1. U₂Si (#62): r2SCAN meta-GGA formation energy from the elements -0.31 eV atom⁻¹
2. Au3IrI6 (P312): r2SCAN+D4 formation energy from the elements -0.09 eV atom⁻¹
3. LuInS₃ (#186): r2SCAN+rVV10 formation energy from the elements -1.51 eV atom⁻¹
4. Sr₂Mn₂PdSb₄ (#99): DFT (PBE) formation energy from the elements -0.52 eV atom⁻¹
5. BiHgO₂Cl (#129): optB86b-vdW formation energy from the elements -0.89 eV atom⁻¹
6. FeRh₃O₆ (#146): r2SCAN+U formation energy from the elements -1.14 eV atom⁻¹
7. zirconium diiodide (#12): r2SCAN+D3 formation energy from the elements -1.02 eV atom⁻¹; vs experimental value: ZrI2 (phase not stated): formation enthalpy = -62 kcal/mol (298 K)
8. iodine bromide (#63): rev-vdW-DF2 formation energy from the elements -0.06 eV atom⁻¹; vs experimental value: IBr (Cmc21): formation enthalpy = -10.5 kJ/mol (298 K)
9. Sc₂Zr₃Os₄Cl₂ (#115): DFT (PBE) formation energy from the elements -0.81 eV atom⁻¹
10. germania (#119): DFT (PBE) formation energy from the elements -1.55 eV atom⁻¹; vs experimental value: GeO2 (phase not stated): formation enthalpy = -138.7 kcal/mol (crystalline)
11. ordered Na₀.₅Li₀.₅VO₃ (#5): r2SCAN meta-GGA formation energy from the elements -2.51 eV atom⁻¹
12. yttrium antimonide (#194): r2SCAN+rVV10 formation energy from the elements -1.12 eV atom⁻¹; vs experimental value: YSb (NaCl type, Fm-3m): formation enthalpy = -50 kcal/mol